Formula & Method & Remark & Result \\
\hline
Fm-3m Cu(111) on Pm-3m MgPd(110), fit 3 & r2SCAN+rVV10 & - & work of separation per unit area 2.88 J/m2; closest atomic contact across the interface 2.58 angstrom; contact potential difference 0.724 eV \\
MoSe2 (0001)/MgTe (10-10) junction & r2SCAN+rVV10 & - & work of separation per unit area 0.218 J/m2; closest atomic contact across the interface 3.13 angstrom; interface dipole -0.499 eV \\
tetragonal PbTiO3 (100)/TmNiSb (100) junction & r2SCAN+rVV10 & - & work of separation per unit area 1.68 J/m2; closest atomic contact across the interface 1.83 angstrom; interface dipole -0.0991 eV \\
Zn (0001)/AlGaN2 (010) [wurtzite (10-10)] junction & r2SCAN+rVV10 & this method failed a lab check: work of separation & work of separation per unit area 1.37 J/m2 \\
P4/mmm Ba2Nb5O9(001) on Fm-3m NaBr(100) & r2SCAN+rVV10 & this method failed a lab check: work of separation & work of separation per unit area 0.996 J/m2 \\
F-43m GaAs(110) on Fm-3m CrN(100) & r2SCAN+rVV10 & - & work of separation per unit area 0.720 J/m2; closest atomic contact across the interface 2.54 angstrom; interface dipole 0.543 eV \\
ZnGeP2 (110)/cubic ZnS (110) junction & r2SCAN+rVV10 & - & work of separation per unit area 1.55 J/m2; closest atomic contact across the interface 2.29 angstrom; interface dipole 0.156 eV \\
LiCl (100)/Na4OI2 (001) junction & r2SCAN+rVV10 & - & work of separation per unit area 0.170 J/m2; closest atomic contact across the interface 3.23 angstrom; interface dipole -0.185 eV \\